Computed values

Calculations on Ba2LaSbO6 [R-3] with PET-OMAD-S (machine-learned potential) yield a V/N of 16 Å³/atom.
With DD-RSH-CAM, we obtain for Li₂ThBr₆ [P3̄1m] a calculated min. direct gap of 6.705 eV.
Calculations on quartz-type GeO₂ ((0001) biaxial strain, ε = +3%) with DD-RSH-CAM yield a calculated min. direct gap of 8.058 eV. In the lab, unstrained GeO2 (hexagonal, quartz type, P3121) shows a band gap of 6.6 eV.
With LDA, we obtain for Ti₆AuPd [Pm3̄] an electronic density of states near the Fermi level (within about 0.2 eV) of 1.158 states/eV per atom.
With rev-vdW-DF2, we obtain for Ga₃SeS₂ [P1̄] (remark: doubtful: it includes the strain energy of another functional's geometry) an E_form of -0.7 eV per atom.
Calculations on InAl₂NP₂ [Imm2] ((001) biaxial strain, ε = +3%) with r²SCAN yield an E(ε) − E(0) of 13.24 meV per atom and a mean in-plane normal stress in the tension-positive convention of 3.803 GPa.
With r2SCANh, we obtain for Ba₂Er₂O₅ [C2/m] ((010) biaxial strain, ε = +0.75%) a calculated energy gap of 4.2 eV.
With SevenNet-0 (machine-learned potential), we obtain for CaZnTeO₅ [C2/c] an E_form of -1.8 eV per atom.
With r²SCAN, we obtain for FeRu₃Pt₄ [I4/mmm] (remark: not the ground state; doubtful) a V/N of 14 Å³/atom.
Calculations on pyrochlore Sc2Si2O7 [Fd-3m] (-3% biaxial strain in the (111) plane, other dimensions held) with r²SCAN yield an E(ε) − E(0) of 35.23 meV per atom and a mean in-plane normal stress in the tension-positive convention of -22.26 GPa.
Calculations on Cd5SSe2Te2 [R3m] with PBEsol yield an E_form of -0.4 eV per atom.
Calculations on Cs₂RbMg₃H₉ [R3̄m] (-1% strain applied along the [112̄0] axis) with HSE06 yield a calculated energy gap of 3.8 eV.